First-principles data

When WNi<sub>3</sub> in P6<sub>3</sub>/mmc is calculated with DFT (PBEsol), the ΔE<sub>f</sub> is -0.07 eV atom⁻¹. We ran DFT-LDA on Ti<sub>8</sub>FeRuPd<sub>2</sub> in I4/mmm (remark: doubtful: it includes the strain energy of another functional's geometry) and found that its ΔE<sub>f</sub> is -0.43 eV atom⁻¹. We ran HSE06 hybrid DFT on tetragonal LaVO<sub>4</sub> (remark: doubtful: it includes the strain energy of another functional's geometry) and found that its ΔE<sub>f</sub> is -3.16 eV atom⁻¹. We ran SG4 on Sr<sub>3</sub>TaN<sub>3</sub> in Cmcm (remark: doubtful: it includes the strain energy of another functional's geometry) and found that its ΔE<sub>f</sub> is -0.89 eV atom⁻¹. We ran DFT (PBEsol) on B<sub>5</sub>P<sub>2</sub>AsBiSb in P1 and found that its ΔE<sub>f</sub> is 0.11 eV atom⁻¹. When ReMo<sub>2</sub>S<sub>5</sub>Te in Cm is calculated with r²SCAN+D3(BJ), the ΔE<sub>f</sub> is -0.73 eV atom⁻¹. When IrPtGe<sub>4</sub> in P4/mmm is calculated with DFT (PBEsol), the ΔE<sub>f</sub> is -0.33 eV atom⁻¹. We ran DFT (PBEsol) on Ag<sub>4</sub>TiSe<sub>4</sub> in I-42m and found that its ΔE<sub>f</sub> is -0.38 eV atom⁻¹. When AlB<sub>3</sub>N<sub>2</sub>As<sub>2</sub> in Cmm2 is calculated with r2SCAN meta-GGA, the ΔE<sub>f</sub> is 0.00 eV atom⁻¹. When ZrWS<sub>4</sub> in P-6m2 is calculated with rVV10, the ΔE<sub>f</sub> is -1.12 eV atom⁻¹. We ran DFT (PBEsol) on Mg6LaZr in P4/mmm and found that its ΔE<sub>f</sub> is 0.01 eV atom⁻¹. We ran MACE-MPA-0 (machine-learned potential) on BaMg<sub>3</sub>Se<sub>4</sub> in P6<sub>3</sub>/mmc and found that its ΔE<sub>f</sub> is -1.35 eV atom⁻¹. We ran WC on Sr<sub>2</sub>PtRh<sub>3</sub> in R-3m (remark: doubtful: it includes the strain energy of another functional's geometry) and found that its ΔE<sub>f</sub> is -0.46 eV atom⁻¹. When CuSnGe<sub>2</sub>O<sub>6</sub> in R3 is calculated with DFT-LDA, the ΔE<sub>f</sub> is -1.65 eV atom⁻¹. We ran DFT (PBEsol) on ScTiZr<sub>6</sub>Cu<sub>4</sub> in I4mm and found that its ΔE<sub>f</sub> is -0.13 eV atom⁻¹. We ran DFT (PBEsol) on CaRhP in P6<sub>3</sub>/mmc and found that its ΔE<sub>f</sub> is -0.98 eV atom⁻¹. We ran DFT-LDA on Ta<sub>6</sub>GeSi<sub>2</sub> in P-62m and found that its ΔE<sub>f</sub> is -0.37 eV atom⁻¹. We ran DFT (PBEsol) on TaWNbRu in F-43m and found that its ΔE<sub>f</sub> is -0.11 eV atom⁻¹. We ran HSE06 hybrid DFT on TaMoIr<sub>10</sub> in C2/m and found that its ΔE<sub>f</sub> is -0.39 eV atom⁻¹. We ran PET-OMat-S (machine-learned potential) on Ti2As in I4/mmm and found that its ΔE<sub>f</sub> is -0.84 eV atom⁻¹. When NbRuAs in F-43m is calculated with RPA@r²SCAN, the ΔE<sub>f</sub> is -0.53 eV atom⁻¹. When Zr<sub>2</sub>VSi<sub>2</sub> in P4/mbm is calculated with SevenNet-0 (machine-learned potential), the ΔE<sub>f</sub> is -0.76 eV atom⁻¹. We ran RPA@r²SCAN on Ti<sub>2</sub>Si in I4/mcm and found that its ΔE<sub>f</sub> is -0.65 eV atom⁻¹. When AgNCO in P21/m is calculated with rVV10, the ΔE<sub>f</sub> is -0.33 eV atom⁻¹. In the lab, it shows a formation enthalpy of -88.3 kJ/mol (298.15 K). When WSi<sub>5</sub>C<sub>6</sub> in P3m1 is calculated with vdW-DF-cx (remark: doubtful: it includes the strain energy of another functional's geometry), the ΔE<sub>f</sub> is -0.08 eV atom⁻¹. We ran AM05 on AgLiHgSiSe4 in I-4 (remark: doubtful: it includes the strain energy of another functional's geometry) and found that its ΔE<sub>f</sub> is -0.47 eV atom⁻¹. When In<sub>4</sub>NSb<sub>2</sub>As in Pm is calculated with DFT-LDA (remark: doubtful: it includes the strain energy of another functional's geometry), the ΔE<sub>f</sub> is 0.01 eV atom⁻¹. We ran DFT-LDA on MgZn<sub>2</sub>S<sub>2</sub>Se in I-4m2 and found that its ΔE<sub>f</sub> is -1.04 eV atom⁻¹. We ran RPA@r²SCAN on BaZrP<sub>2</sub> in R-3m and found that its ΔE<sub>f</sub> is -1.29 eV atom⁻¹. When ordered Ge<sub>0.75</sub>Si<sub>0.25</sub>C in Pm is calculated with HSE06 hybrid DFT, the ΔE<sub>f</sub> is 0.89 eV atom⁻¹. When AgZrSe<sub>2</sub> in P-3m1 is calculated with r²SCAN-L, the ΔE<sub>f</sub> is -0.94 eV atom⁻¹. When ZnHgSn<sub>2</sub>As<sub>4</sub> in I-4 is calculated with mBEEF, the ΔE<sub>f</sub> is -0.14 eV atom⁻¹.